Calculated properties

cubic In4Pt4Co4Zr3Hf (space group #215), spins up-up-down-down; HISS (remark: doubtful); ΔE with respect to the parallel-spin start 5.457 meV per Co atom
monoclinic Sn3O4 (space group #14), -3% biaxial strain in the (100) plane; r2SCAN+rVV10; strain-induced change in total energy 17.57 meV per atom; average in-plane normal stress (+ tensile, − compressive) -5.653 GPa
cubic Cu3Ti (space group #225); r²SCAN; average volume per atom 12.7 A^3/atom
monoclinic Ca4Zn2As2BiSb (space group #8); GGA-PBEsol; harmonic mean of the directional hole effective masses 0.260 m_0
MgZr3C (space group Pm-3m); r²SCAN; unit-cell edge length a 4.597 Å; ρ 5.300 g/cc; average nearest-neighbour interatomic distance 2.489 Å
Au2Bi2O2SSe (space group P4mm); r2SCAN+D3(BJ); harmonic mean of the directional hole effective masses 0.349 m_0
orthorhombic PtMo (space group #51), +0.5% uniaxial strain along [100]; r²SCAN; density of states within about 0.2 eV of the Fermi energy 0.662 states/eV per atom; mean magnitude of the group velocity on the Fermi surface 4.007 10⁵ m/s; strain-induced change in total energy 0.600 meV per atom; uniaxial stress (+ tensile, − compressive) 2.489 GPa
rhombohedral WY6S12 (space group #148); r²SCAN; harmonic mean of the directional hole effective masses 0.648 m_0
triclinic C18H4F4N4S4 (space group #2), at 3 GPa; HISS; calculated band gap 1.87 eV
tetragonal Zn2Ru4HfGe (space group #123); MACE-MPA-0 (machine-learned potential); elastic stiffness coefficient c44 88.83 GPa; Poisson's ratio (Voigt–Reuss–Hill average) 0.306; polycrystalline P-wave velocity 5.198 km/s; v_t (polycrystal) 2.746 km/s; Debye temperature from elastic wave velocities 373.1 K
tetragonal Co2CaAs2 (space group #139), on the lattice of YCo2As2; GGA-PBEsol; calculated band gap 0.00 eV
rhombohedral HfMnTl4F12 (space group #166), at 6 GPa; vdW-DF-cx; harmonic mean of the directional hole effective masses 1.691 m_0; maximum site-projected spin moment 2.601 μ_B